First-principles data

Crystal, Symmetry, System, Method, Remark, Result, measured
TaW₄, R3̄m, +2% biaxial strain parallel to (112̄0), PET-OMAD-S (machine-learned potential), -, lowest Γ-point phonon frequency excluding acoustic modes (imaginary reported as negative) 144.5 cm⁻¹, -
MoInO₄, Cmmm, -, r2SCAN+rVV10, -, theoretical band-gap energy 0.67 eV, -
AgCuAl₂O₄, P6̄m2, -, TASK, -, me* 0.93 mₑ, -
ordered Hg₀.₂₅Cd₀.₇₅S₀.₂₅Se₀.₇₅, Cm, -, Stillinger-Weber (force field), -, V/N 27.1 Å^3/atom, -
SnGeSi2O8, C2/m, -, r2SCAN meta-GGA, -, theoretical band-gap energy 3.45 eV, -
orthorhombic SiS2, Ibam, -, HSE06+BSE, -, binding energy Eb of the lowest-energy direct exciton 1.143 eV; refractive index at 589 nm including excitonic effects 2.194, -
Ga2SSe2, Cm, -, PET-OMAD-S (machine-learned potential), -, bulk elastic modulus 31 GPa, -
Zr₆Ti₄CuAg, I4/mmm, -, r2SCAN meta-GGA, -, lowest Γ-point phonon frequency excluding acoustic modes (imaginary reported as negative) 75.90 cm⁻¹, -
IrPt₃, Pm3̄m, same cell size and shape as IrRh₃, AM05, -, electronic density of states near the Fermi level (within about 0.2 eV) 1.292 states/eV per atom, -
RbKNaAs, P63mc, -, DFT (PBEsol), -, lowest Γ-point phonon frequency excluding acoustic modes (imaginary reported as negative) 45.39 cm⁻¹, -
GaAu₂Cu₉, P3̄m1, -, r2SCAN+SOC, -, theoretical band-gap energy 0.00 eV, -
Ba₃GaN₃, P6₃/m, -, optB86b-vdW, -, theoretical band-gap energy 0.33 eV, -
2H-copper aluminum oxide, P6₃/mmc, +0.8% biaxial strain parallel to (101̄0), r2SCAN meta-GGA, -, strain energy 1.945 meV atom⁻¹; ⟨σ∥⟩ (tension positive) 3.876 GPa, -
Al₄BNP₄, R3m, -, HISS, -, V/N 16.3 Å^3/atom, -
CuAu-ordered Ga₀.₅Al₀.₅N, P4̄m2, shear strain of +1.12% between the [100] and [001] directions, PET-OMAD-S (machine-learned potential), -, lowest Γ-point phonon frequency excluding acoustic modes (imaginary reported as negative) 245.4 cm⁻¹; isotropic average of the lattice thermal conductivity tensor at 300 K 127.0 W m⁻¹ K⁻¹; phonon thermal conductivity κph in the plane normal to c at 300 K 137.3 W m⁻¹ K⁻¹; κL along the c axis at 300 K 106.3 W m⁻¹ K⁻¹; mean κ_lat of the monoisotopic crystal at T = 300 K 135.4 W m⁻¹ K⁻¹, -
In₆NP₄As, P3m1, -, r2SCAN meta-GGA, -, formation energy -0.22 eV atom⁻¹, -
defect chalcopyrite zinc thiogallate, -, -, PET-MAD-S 1.6 (machine-learned potential), -, V/N 21.0 Å^3/atom, -
In2GeS, R-3m, on the lattice of In2SiS, DFT-LDA, -, electronic density of states near the Fermi level (within about 0.2 eV) 0.414 states/eV per atom; average Fermi velocity 7.982 10⁵ m/s, -
Cs3Rb2CuSb2, R-3m, -, HISS, -, theoretical direct band gap 2.102 eV, -
ZrRh₂Li, P4/mmm, -, DFT (PBEsol), -, V/N 14.6 Å^3/atom, -
In4Ga2P3As3, Pmm2, -, HSE06 hybrid DFT, -, theoretical band-gap energy 0.94 eV, -
Cs₂CaClI₃, Immm, -, r2SCAN-L, -, V/N 45.6 Å^3/atom, -
Sc₃Zn₂Cd, P4/mmm, -, r2SCAN+SOC, -, V/N 19.6 Å^3/atom, -
CaMgZn₂Al₂, P3̄m1, same cell size and shape as BaMgZn₂Al₂, DFT (PBEsol), -, resistivity ρ at 300 K 25.7 μΩ-cm, -
YNiB₂, Amm2, -, HSE06 hybrid DFT, without LO-TO splitting, highest optical phonon frequency at Γ 1038 cm⁻¹, -
MoZr₂TiN₄, Cmmm, -, HSE06 hybrid DFT, -, formation energy -1.41 eV atom⁻¹, -
K₂CaCdBi₂, P4̄m2, -, r2SCAN meta-GGA, -, V/N 36.5 Å^3/atom, -
Ag₂B, P3̄m1, -, r2SCAN+SOC, -, formation energy 0.25 eV atom⁻¹, -
Y₃Cu₂, Cmmm, -, SOGGA, -, formation energy -0.13 eV atom⁻¹, -
Ti₂S, P3̄m1, -, r2SCAN meta-GGA, -, theoretical band-gap energy 0.00 eV, "Ti2S (Pnnm): band gap 0 eV (metallic, no gap)"
InAl2P3, Cc, -, GFN1-xTB (tight binding), -, V/N 23.0 Å^3/atom, -
ordered In₀.₈Al₀.₂As₀.₆Sb₀.₄, Cm, -, DFT (PBEsol), -, V/N 29.4 Å^3/atom, -